We ran DFT-PBEsol on In$_5$Sb$_3$S$_3$ (space group #25) (on the lattice of In5As3S3) and found that its optical reflectivity at a wavelength of 589 nm is 36.23 %, its index of refraction n for 589 nm light is 3.808, its 589 nm extinction coefficient is 0.876, its index of refraction n for 193 nm light is 1.121 and its 193 nm extinction coefficient is 2.045.
We ran GAM on PdIn (space group Pm-3m) (+3.6% biaxial strain in the (110) plane) and found that its optical reflectivity at a wavelength of 589 nm is 53.00 %, its index of refraction n for 589 nm light is 2.001, its 589 nm extinction coefficient is 2.833, its index of refraction n for 193 nm light is 1.105 and its 193 nm extinction coefficient is 2.000.
We ran SCAN on the titanium tantalum chromium nitride TiTaCr$_2$N$_4$ (space group #25) (at 4.5 GPa) (remark: doubtful) and found that its optical reflectivity at a wavelength of 589 nm is 36.69 %, its index of refraction n for 589 nm light is 2.051, its 589 nm extinction coefficient is 1.910, its index of refraction n for 193 nm light is 2.348 and its 193 nm extinction coefficient is 1.602.
When titanite-type CaGe$_2$O$_5$ (space group #15) (at 16 GPa) is calculated with Hartree-Fock, the optical reflectivity at a wavelength of 589 nm is 4.332 %, the index of refraction n for 589 nm light is 1.526, the 589 nm extinction coefficient is 0.000, the index of refraction n for 193 nm light is 1.558 and the 193 nm extinction coefficient is 0.000.
We ran mTASK on the zirconium indium silicide Zr$_6$InSi (space group #187) (remark: doubtful: the run may have ended in a false, metastable or unconverged electronic or spin state) and found that its optical reflectivity at a wavelength of 589 nm is 52.38 %, its index of refraction n for 589 nm light is 3.131, its 589 nm extinction coefficient is 3.039, its index of refraction n for 193 nm light is 1.885 and its 193 nm extinction coefficient is 2.166.
When the palladium lead phosphide Pd$_5$PbP (space group #123) is calculated with DFT-PBEsol, the optical reflectivity at a wavelength of 589 nm is 62.52 %, the index of refraction n for 589 nm light is 2.820, the 589 nm extinction coefficient is 3.938 and the 193 nm extinction coefficient is 1.714.
We ran mBEEF on ordered Sn$_{0.5}$Si$_{0.5}$C$_3$ (space group #38) (remark: doubtful: the k-mesh, or the interpolation on it, may be too coarse) and found that its optical reflectivity at a wavelength of 589 nm is 16.14 %, its index of refraction n for 589 nm light is 1.524 and its 589 nm extinction coefficient is 0.948.
When the Mo-Al compound Mo$_3$Al$_2$ (space group #127) is calculated with DFT (r2SCAN), the optical reflectivity at a wavelength of 589 nm is 45.15 %, the index of refraction n for 589 nm light is 3.633 and the index of refraction n for 193 nm light is 1.481.
When the K-Cd-Bi compound KCd$_4$Bi$_3$ (space group #123) is calculated with DFT (r2SCAN), the optical reflectivity at a wavelength of 589 nm is 50.60 %, the index of refraction n for 589 nm light is 3.990, the 589 nm extinction coefficient is 2.721, the index of refraction n for 193 nm light is 0.548 and the 193 nm extinction coefficient is 1.748.
We ran r2SCAN+rVV10 on the lead niobium oxide PbNbO$_3$ (space group #221) and found that its optical reflectivity at a wavelength of 589 nm is 39.95 %, its index of refraction n for 589 nm light is 0.415, its 589 nm extinction coefficient is 0.873, its index of refraction n for 193 nm light is 2.069 and its 193 nm extinction coefficient is 1.374.
When the Ti-Nb-Al compound TiNbAl$_6$ (space group #67) (at 8 GPa) is calculated with DFT (r2SCAN), the optical reflectivity at a wavelength of 589 nm is 52.63 %, the 589 nm extinction coefficient is 2.731, the index of refraction n for 193 nm light is 1.532 and the 193 nm extinction coefficient is 3.315.
We ran DFT-PBEsol on the Hf-Sn compound HfSn$_2$ (space group #63) and found that its optical reflectivity at a wavelength of 589 nm is 58.70 %, its index of refraction n for 589 nm light is 4.068, its 589 nm extinction coefficient is 3.703, its index of refraction n for 193 nm light is 0.884 and its 193 nm extinction coefficient is 2.823.
We ran rev-vdW-DF2 on HNiSe$_2$ (space group #31) and found that its optical reflectivity at a wavelength of 589 nm is 48.53 %, its index of refraction n for 589 nm light is 2.043, its 589 nm extinction coefficient is 2.572, its index of refraction n for 193 nm light is 1.866 and its 193 nm extinction coefficient is 0.971.
When InSbSeTe$_2$ (space group #160) (at 4 GPa) is calculated with rev-vdW-DF2, the optical reflectivity at a wavelength of 589 nm is 63.08 %, the index of refraction n for 589 nm light is 4.498, the 589 nm extinction coefficient is 4.301, the index of refraction n for 193 nm light is 1.366 and the 193 nm extinction coefficient is 1.710.
When NbAl3 (space group Pm-3m) is calculated with DFT (r2SCAN), the optical reflectivity at a wavelength of 589 nm is 58.28 %, the index of refraction n for 589 nm light is 1.988, the 589 nm extinction coefficient is 3.183, the index of refraction n for 193 nm light is 1.752 and the 193 nm extinction coefficient is 3.280.
When ordered In$_{0.5}$Al$_{1.5}$NP (space group #35) (on the lattice of InAl3N2As2) is calculated with DFT-PBEsol, the optical reflectivity at a wavelength of 589 nm is 15.35 %, the index of refraction n for 589 nm light is 2.170, the 589 nm extinction coefficient is 0.453, the index of refraction n for 193 nm light is 1.803 and the 193 nm extinction coefficient is 2.284.
We ran AM05 on antiperovskite Sr$_3$SnO (space group #221) (-3% biaxial strain in the (001) plane) and found that its optical reflectivity at a wavelength of 589 nm is 39.12 %, its index of refraction n for 589 nm light is 3.306, its 589 nm extinction coefficient is 1.784, its index of refraction n for 193 nm light is 0.911 and its 193 nm extinction coefficient is 1.367.
We ran DFT (r2SCAN) on the Y-Ni-Zn compound YNiZn$_4$ (space group #216) and found that its optical reflectivity at a wavelength of 589 nm is 63.20 %, its index of refraction n for 589 nm light is 3.303, its 589 nm extinction coefficient is 4.169, its index of refraction n for 193 nm light is 0.987 and its 193 nm extinction coefficient is 1.690.
When Ti3Ir2PdGaAl2 (space group Amm2) is calculated with MS-PBEl, the optical reflectivity at a wavelength of 589 nm is 53.47 %, the index of refraction n for 589 nm light is 3.725, the 589 nm extinction coefficient is 3.113, the index of refraction n for 193 nm light is 1.390 and the 193 nm extinction coefficient is 2.171.
When antiperovskite Sc3InN (space group Pm-3m) is calculated with DFT-PBEsol, the optical reflectivity at a wavelength of 589 nm is 51.98 %, the index of refraction n for 589 nm light is 4.184, the index of refraction n for 193 nm light is 1.168 and the 193 nm extinction coefficient is 1.990.
We ran DFT-PBEsol on the molybdenum vanadium carbide MoV$_2$C (space group #63) and found that its optical reflectivity at a wavelength of 589 nm is 54.48 %, its index of refraction n for 589 nm light is 3.693, its 589 nm extinction coefficient is 3.229, its index of refraction n for 193 nm light is 1.631 and its 193 nm extinction coefficient is 2.449.
We ran DFT (LDA) on ordered Au$_2$HfSe$_{2.5}$S$_{0.5}$ (space group #6) and found that its optical reflectivity at a wavelength of 589 nm is 42.62 %, its index of refraction n for 589 nm light is 3.713, its index of refraction n for 193 nm light is 1.831 and its 193 nm extinction coefficient is 1.769.
We ran DFT-PBEsol on YAuZn4 (space group F-43m) (on the lattice of YRhZn4) and found that its optical reflectivity at a wavelength of 589 nm is 68.38 %, its index of refraction n for 589 nm light is 3.205, its 589 nm extinction coefficient is 4.781, its index of refraction n for 193 nm light is 1.017 and its 193 nm extinction coefficient is 1.938.
When HgPbSe (space group P4/nmm) is calculated with DFT (r2SCAN) (remark: doubtful), the optical reflectivity at a wavelength of 589 nm is 47.08 %, the index of refraction n for 589 nm light is 4.786 and the 589 nm extinction coefficient is 1.642.
We ran DFT (r2SCAN) on PdTe5 (space group C2/m) (+2% biaxial strain in the (001) plane) and found that its optical reflectivity at a wavelength of 589 nm is 61.45 %, its index of refraction n for 589 nm light is 3.383, its 589 nm extinction coefficient is 3.986, its index of refraction n for 193 nm light is 1.447 and its 193 nm extinction coefficient is 1.499.
We ran r2SCAN-L on the tungsten manganese germanide WMn$_2$Ge (space group #123) and found that its optical reflectivity at a wavelength of 589 nm is 63.84 %, its index of refraction n for 589 nm light is 4.204, its 589 nm extinction coefficient is 4.407, its index of refraction n for 193 nm light is 1.519 and its 193 nm extinction coefficient is 2.800.
When NiSeO (space group #198) is calculated with DFT (r2SCAN), the optical reflectivity at a wavelength of 589 nm is 37.88 %, the index of refraction n for 589 nm light is 2.833, the 589 nm extinction coefficient is 1.884, the index of refraction n for 193 nm light is 1.373 and the 193 nm extinction coefficient is 1.015.
We ran DFT (r2SCAN) on La$_5$As$_4$Bi (space group #139) (-1% uniaxial strain along [110]) and found that its optical reflectivity at a wavelength of 589 nm is 33.26 %, its index of refraction n for 589 nm light is 3.168, its 589 nm extinction coefficient is 1.270, its index of refraction n for 193 nm light is 1.438 and its 193 nm extinction coefficient is 2.416.
When the magnesium chromium oxide Mg$_3$CrO$_6$ (space group #146) is calculated with DFT-PBEsol (remark: doubtful: two programs disagree under PBEsol), the optical reflectivity at a wavelength of 589 nm is 45.21 %, the 589 nm extinction coefficient is 2.451 and the 193 nm extinction coefficient is 0.704.
When B8 BaO (on the lattice of RaO) is calculated with HSE06+BSE, the optical reflectivity at a wavelength of 589 nm is 13.90 % and the index of refraction n for 589 nm light is 2.189. When unstrained BaO (Fm-3m) is measured, the refractive index is 1.98 (at 589 nm, made by fusion).
When Pb$_2$P$_2$O$_7$ (space group #12) is calculated with HSE06+BSE, the optical reflectivity at a wavelength of 589 nm is 12.35 % and the index of refraction n for 589 nm light is 2.084.
When the Ta-Co compound TaCo$_3$ (space group #194) is calculated with DFT (r2SCAN), the optical reflectivity at a wavelength of 589 nm is 61.05 %, the index of refraction n for 589 nm light is 4.859, the 589 nm extinction coefficient is 3.946, the index of refraction n for 193 nm light is 1.356 and the 193 nm extinction coefficient is 2.717.